1. Ga5AlN6 (space group Cm), neutral Ga vacancy (site 4 of 5), 36-atom cell, from the pure elements: DFT (PBEsol) defect formation enthalpy ΔHf 7.56 eV
2. HfNi₂Sn₂Ti (space group Pmn2₁, orthorhombic), Bi at the Sn position (next to 4 Hf, 4 Ni and 2 Ti), 1 in 8: DFT (PBE) lattice constant a 4.282 Å, b 8.549 Å, cell length c 6.071 Å, mean dopant–neighbour distance over the 10 closest atoms 2.907 Å, per-atom volume change ΔV/V0 0.793 %
3. GeSiO4 (space group P21/c), (001) surface, 9.4 Å film: HSE06@PBE E_vac − E_VBM 8.54 eV
4. Mo₃NbS₈ (space group P6̄m2, hexagonal), P at the S position (site 4 of 4), 4.17% P: r2SCAN+D3(BJ) (remark: doubtful) electronic density of states near the Fermi level (within about 0.4 eV) 0.260 states/eV per atom
5. CuO₂Sn (space group P4mm, tetragonal), 2D sheet, 4 layers: PBEsol+D3(BJ) theoretical band-gap energy 0.00 eV
6. Al₂AsGa₂N₃ (space group Pm, monoclinic), neutral N vacancy defect (site 1 of 3), 32-atom cell: DFT (PBEsol) average outward relaxation of the first-neighbor shell around the defect -0.099 Å, maximum host-atom displacement 1.350 Å
7. NbRu₂Ti (space group Fm3̄m, cubic), (110) face, 8.8 Å film: DFT (PBE) (remark: doubtful) electronic density of states near the Fermi level (within about 0.2 eV) 0.744 states/eV per atom
8. AlIn₂N₄Sc (space group P4̄2m, tetragonal), Hg at the Al position, 1 in 4: DFT (PBE) lattice constant a 4.938 Å, cell length c 4.793 Å, mean dopant–neighbour distance over the 4 closest atoms 2.322 Å, per-atom volume change ΔV/V0 3.147 %
9. CdHgSTe (space group R3m, rhombohedral), (112̄0) face, 8.9 Å film: r2SCAN meta-GGA E_vac − E_VBM 5.61 eV
10. rock-salt NTi, neutral N interstitial, 54-atom cell: DFT-LDA maximum host-atom displacement 0.648 Å
11. AuIn₂Ni₂ (space group P3m1, trigonal), (112̄0) face, 4.3 Å film: DFT (PBE) (remark: doubtful: it includes the strain energy of another functional's geometry) surface energy per unit area 1.08 J m-2
12. rutile CrO₂ (space group P4₂/mnm, tetragonal), (001) face, 5.8 Å film: DFT (PBEsol) surface energy per unit area 1.42 J m-2
13. CdI2-type O₂Pt, 2D sheet, 1 layer: r2SCAN+D3(BJ) E_vac − E_VBM 7.33 eV
14. P (space group Cmce, orthorhombic), neutral monovacancy, 48-atom cell, from the pure elements: PBE+D3(BJ) defect formation enthalpy ΔHf 1.63 eV
15. MoNbSSe₃ (space group P3m1, trigonal), Br at the Se position (site 1 of 3), 1 in 12: PET-MAD-S 1.6 (machine-learned potential) (remark: doubtful: it includes the strain energy of another functional's geometry) substitutional energy 0.58 eV
16. CdHgSe₃Zn (space group P3m1, trigonal), (112̄0) face, 6.3 Å film: PW91 conduction band minimum below the vacuum level 4.26 eV
17. BiInSb₂Te₆ (space group Cm, monoclinic), 2D sheet, 2 layers: PBE+D3(BJ) cleavage energy Ecl 0.47 J m-2
18. AlCTaTi (space group P3̄m1, trigonal), neutral Ta vacancy defect, 32-atom cell: DFT (PBEsol) average outward relaxation of the first-neighbor shell around the defect -0.006 Å, maximum host-atom displacement 0.061 Å
19. MnO₃Zn (space group R32, rhombohedral): DFT (PBEsol) maximum site-projected spin moment 2.241 Bohr magnetons
20. HfSSe (space group P2/m, monoclinic), 2D sheet, 2 layers: HSE06@PBE theoretical band-gap energy 1.30 eV
21. AlGaInSSe₂ (space group Cm, monoclinic): PET-OMat-S+D3(BJ) (machine-learned potential) formation enthalpy -0.63 eV/atom
22. Zn4TeSSe2 (space group Pm): DFT (PBEsol) (remark: doubtful) mean high-frequency relative permittivity 7.558, direction-averaged n(0) 2.749
23. H₄K₂Na₂SSe₃ (space group Cm, monoclinic): PET-OMat-S+D3(BJ) (machine-learned potential) formation enthalpy -0.69 eV/atom
24. HgZn4Se3Te2 (space group R3m): Stillinger-Weber (force field) average volume per atom 25.8 Å3/atom
25. orthorhombic PtSi (space group Pnma), (010) surface, 3.6 Å film: DFT (PBEsol) E_vac − EF 5.02 eV; vs experiment: PtSi (Pnma): work function = 4.97 eV
26. AgLiNbO₆Ta (space group C2, monoclinic), neutral Nb interstitial, 30-atom cell, from the pure elements: DFT (PBE) defect formation enthalpy ΔHf 1.87 eV
27. ThCr2Si2-type As₂BaPd₂, K at the Ba position, 1 in 5: DFT (PBE) substitutional energy 1.69 eV
28. BiBr₆Cs₂In (space group Fm3̄m, cubic): PET-OMat-S (machine-learned potential) formation enthalpy -1.34 eV/atom
29. GeO₈Si₃ (space group Pmmm, orthorhombic), Ga at the Si position (site 2 of 3), 1 in 12: DFT (PBEsol) lattice constant a 2.752 Å, b 6.055 Å, cell length c 6.043 Å, mean dopant–neighbour distance over the 6 closest atoms 1.929 Å, per-atom volume change ΔV/V0 1.702 %
30. SeTe₃W₂ (space group C2/m, monoclinic), 2D sheet, 2 layers: rev-vdW-DF2 conduction band minimum below the vacuum level 3.75 eV
31. Mo₄SSe₃Te₄ (space group Pm, monoclinic): r2SCAN0 theoretical widest band gap in the vicinity of the Fermi level 1.606 eV, theoretical E_LUMO − E_HOMO 1.606 eV
32. CsLiO₄Te (space group I4̄, tetragonal): SevenNet-0+D3(BJ) (machine-learned potential) average volume per atom 20.5 Å3/atom